Calculated properties

We ran HSE06 on U2Ni2In [P4/mbm] (remark: doubtful: it includes the strain energy of another functional's geometry) and found that its formation energy is -0.39 eV per atom.
We ran PBEsol on Y8InSe4 [I4/m] and found that its formation energy is -1.17 eV per atom.
When TiFe3Al2 [P4/mmm] is calculated with HSE06 (remark: doubtful: it includes the strain energy of another functional's geometry), the formation energy is 0.00 eV per atom.
We ran MACE-MPA-0 (machine-learned potential) on Ti6RhNi5 [C2/m] and found that its formation energy is -0.43 eV per atom.